Computed values

Within DD-PBE0 on HSE06 geometries, the Ag_C defect in C (space group Fd-3m, cubic) (charge +1, spin 1, about C3v symmetry, nucleus: C with 4 C at 1.53 to 1.56 Å, 2.55 Å from the atom with the most spin, mean of 3 alike) is found to have a carbon-13 contact hyperfine coupling of 5.73 MHz, a dipolar ¹³C hyperfine coupling constant T (A∥ = a_iso + 2T) of -0.55 MHz and a Voronoi spin population of the atom of 0.016 electrons.
Within rev-vdW-DF2 on r2SCAN+rVV10 geometries, one H2O molecule in a-ZnSnO3 (remark: not checked against measurements; a learned potential made the glass; for the intact gas, which may also react with the glass; may be too low, as a cell with no path isn't counted; in some cells the energy may include a settling of the glass, or a lower site may be missing) is found to have a barrier to diffusion (highest point of the easiest path through the glass, relative to the lowest site, median from one cell) of 3.24 eV.
A C atom (in C4H12NSi; bonded to 3 H and C; one of 2 alike) of the adsorbed product of the step SiH2(NEt2)2 → SiH2(NEt2)* + NEt2* on bare Ge(100), with buckled dimers (p(2×2)) (coverage 0.78 per nm²) was studied in PBEsol ΔSCF on r2SCAN+rVV10 geometries (remark: not checked against measurements; the product may have lower forms), where its C 1s binding energy shift vs. C bonded to 3 H and C in gas-phase BDEAS equals -1.12 eV.
Within RPBE on rescaled r2SCAN geometries, a free-standing 0.46 nm diameter [110] nanowire of PtAl2 intermetallic (space group Fm-3m, cubic) (4-atom Al3Pt repeat unit) (remark: this method missed its lab check on elements' work functions) is found to have a workfunction ϕ of 4.06 eV.
Within HSE, the Si_Zr-Nb_Zr complex in baddeleyite (ZrO2) (charge 0, spin 1/2, about C1 symmetry, nucleus: Nb with 7 O at 2.00 to 2.51 Å, part of the defect and with the most spin) (remark: not checked against measurements) is found to have a nuclear quadrupole coupling constant for niobium-93 of 102 MHz and a η_Q of 0.78.
Within harmonic transition-state theory on RPBE//rev-vdW-DF2, the reaction N2O* → N2* + O* on Ru(0001) precovered with 2.9 CH2CHCH2 per nm² (1.02 nm² cell) is found to have a log10 of the forward rate coefficient in s⁻¹ at 200 °C of 11.7, a log10 of the forward rate coefficient in s⁻¹ at 300 °C of 12.0, a log10 of the forward rate coefficient in s⁻¹ at 400 °C of 12.2, a log10 of the site-normalized backward rate constant in s⁻¹ at unit coverages, 300 °C of -14.2 and a decadic logarithm of the reactive sticking coefficient at 300 °C in the absence of blocking by the layer of -2.6.
Within GGA-PBEsol, anatase TiO2 with 4 V for Ti and 1 Ti vacancy in 16 formula units (lowest arrangement found, stress-free, space group C2, the ideal anatase cell's axes a ≤ b) (remark: the same calculation in r2SCAN+rVV10 missed its lab check; the cell is polar, so this may be a frozen ferroelectric's response) is found to have a soft phonon frequency for polarization along a of 39 cm-1, a b-axis soft-mode frequency of 39 cm-1, a wavenumber of the soft transverse optical phonon polarised along c of 39 cm-1, a relative weight of the soft mode in the phonon part of the permittivity (E ∥ a) of 0.33, a proportion of the ionic dielectric response along b arising from the soft phonon of 0.33 and a soft-mode dielectric strength normalised to the sum over all polar phonons (E ∥ c) of 0.21.
Dissolved Ir in ScAl intermetallic (space group Pm-3m, cubic) (rich limits from the elemental reference phases or the onset of spontaneous vacancy formation, neglecting secondary compound phases) was studied in optB86b-vdW on r2SCAN geometries (remark: the same calculation in r2SCAN missed its lab check; may not be converged with the cell's size; this route is in doubt), where its equilibrium activation energy for diffusion by the Sc vacancy mechanism, relative to its most stable site (Sc-rich limit) equals 4.27 eV and its Al-rich equilibrium activation enthalpy of diffusion via V_Sc, with its most stable site as the zero of energy equals 1.42 eV.
the gas-phase dissociative ionization e⁻ + SbCl3(thf) → SbCl3 + THF⁺ + 2 e⁻ (thf: tetrahydrofuran) was studied in r2SCAN-D4//ωB97X-D3(BJ) (remark: not checked against measurements), where its thermodynamic threshold (T = 0 K) equals 9.35 eV.
hexagonal GaN (P63mc) with Ti substituting for 6.25% of the Ga atoms (2.7×10²¹ cm⁻³) (neutral-dopant supercell, cell held at the pristine r2SCAN lattice, mirror-only site symmetry, spin-orbit coupling omitted) was studied in HSE06 on r2SCAN geometries (remark: not checked against measurements; another form is close in energy, and other methods may prefer it), where its proportion of the CBM wavefunction residing on Ti equals 0.6 % and its CBM exchange splitting ΔE_ex (minority − majority) equals 0.014 eV.
Within LDA on r2SCAN+rVV10 geometries, a shorted capacitor of polar (Pca21) Hf0.5Zr0.5O2 (001) between N-ended TiN(111) electrodes (8 cation planes thick, ordered alloy, rock-salt TiN strained to fit the film, abrupt single-domain model, polarization counted from cubic fluorite, with 1/2 H added for each outermost cation at its top interface) (remark: not checked against measurements; an electrode reconstructed) is found to have an interface-averaged electron Schottky barrier in the up-polarized state minus that in the down-polarized state of 0.11 eV and an energy asymmetry between the polar states, E(P_up) − E(P_down) of 0.35 J/m2.
Within HSE, the Cl_i defect in ordered Mg0.125Zn0.875Se (space group F-43m, cubic) (ordered alloy, elemental reference states for all atomic chemical potentials) (remark: a lower state may be missing; not checked against measurements) is found to have a defect formation energy E^f for a mid-gap Fermi level of 1.48 eV, a thermodynamically stable charge state at E_F = E_VBM + E_g/2 of 1 e, a formation energy in the +1 charge state with the Fermi level at the valence band maximum of 0.23 eV and a formation energy in the -1 charge state with the Fermi level at the valence band maximum of 3.03 eV.
gaseous CBr3 (name: tribromomethyl radical) was studied in binary-encounter-Bethe (BEB) theory on G0W0 levels//ωB97X-D3(BJ) (remark: this method missed its lab check), where its total electron-impact ionization cross section at the peak equals 14.6 Å².
Within r2SCAN on r2SCAN+rVV10 geometries, an O atom (in C6H15O6Si; bonded to C and O) of the adsorbed product of the step O-Si(OEt)3* + O3 → O-Si(OEt)2(OCHMe-OOOH)* (earlier: Si(OEt)4 binds at O-H and loses OEt as EtOH) on hydroxylated α-cristobalite SiO2(101) (single silanols, 4.9 OH/nm²) (coverage = 0.61/nm2) (remark: the product may have lower forms) is found to have a ground-state partial charge on O from Bader analysis of -0.60 e, a Bader atomic charge q(O) in the core-hole final state, hole charge counted of -0.34 e and a Bader electron gain ΔN of the adsorbate in response to core ionization (overestimates the transferred charge) of 0.07.
Within HSE06 (relaxed in HSE06), interstitial H in amorphous Al-Sn-Zn oxide (Al:Sn:Zn = 1:2:4) (remark: a learned potential made the glass; not checked against measurements; the RPA puts such levels lower in energy; some of its traps are shallow in r2SCAN, and may ionise in a larger cell) is found to have a standard deviation of the ε(+1/-1) transition level across defect sites of 0.23 eV and a standard deviation among sites of the charge-state transition level (+1/-1), after any energetically downhill hop in either charge state of 0.28 eV.
Within rev-vdW-DF2, the reaction SiHF* → SiF* + H* on Ir(100) (remark: the saddle is mainly another motion than the bond's breaking) is found to have a transition-state Si–H bond length for the bond being broken of 1.51 Å, an imaginary frequency of the transition state (magnitude, rigid slab) of 43 cm-1, a q_Bader(ads) at the TS of 0.67 e and a zero-point energy contribution to the forward activation barrier of -0.02 eV.